Simulation summary

We ran B2GP-PLYP-D3(BJ)//ωB97X-D3(BJ) on the gas-phase EI fragmentation SiFCl₃ + e⁻ → [SiFCl₂]⁺ + Cl + 2e⁻ (remark: not checked against measurements) and found that its thermochemical threshold energy at 0 K is 12.85 eV.
When the process Co(O)H(g) + e⁻ → CoH(g) + O⁺(g) + 2e⁻ is calculated with ωB97M-V//ωB97X-D3(BJ) (remark: not checked against measurements), the thermochemical threshold energy at 0 K is 17.44 eV.
We ran ωB97M-V//ωB97X-D3(BJ) on the gas-phase dissociative ionization e⁻ + SiF3(NHMe) → SiF3⁺ + NHMe + 2 e⁻ (remark: not checked against measurements) and found that its thermochemical threshold energy at 0 K is 13.86 eV.
We ran PBE0-D3(BJ)//ωB97X-D3(BJ) on the gas-phase dissociative electron attachment e⁻ + MgCp(NHMe) → Mg(NHMe)⁻ + Cp (remark: not checked against measurements) and found that its thermochemical threshold energy at 0 K is 2.40 eV.
When the reaction PtBr₂(CO)₂(g) + e⁻ → PtBr₂(CO)⁻(g) + CO⁺(g) + e⁻ is calculated with B2GP-PLYP-D3(BJ)//ωB97X-D3(BJ) (remark: not checked against measurements), the thermochemical threshold energy at 0 K is 12.64 eV.
When the gas-phase dissociative ionization e⁻ + CF3CH=CF2 → CF3CHCF⁺ (rearranged) + F + 2 e⁻ (parent molecule: 1,1,3,3,3-pentafluoropropene) is calculated with r2SCAN-D4//ωB97X-D3(BJ), the thermochemical threshold energy at 0 K is 12.24 eV.
When the gas-phase ion-pair formation e⁻ + RuF(OH) → Ru(OH)⁺ + F⁻ + e⁻ is calculated with B2GP-PLYP-D3(BJ)//ωB97X-D3(BJ) (remark: not checked against measurements), the thermochemical threshold energy at 0 K is 9.39 eV.
When the gas-phase ion-pair formation e⁻ + Ir(Me-amd)(CO)2 → Ir(CO)2⁻ + Me-amd⁺ (rearranged) + e⁻ (Me-amd: N,N'-dimethylacetamidinato) is calculated with ωB97M-V//ωB97X-D3(BJ) (remark: not checked against measurements), the thermochemical threshold energy at 0 K is 10.73 eV.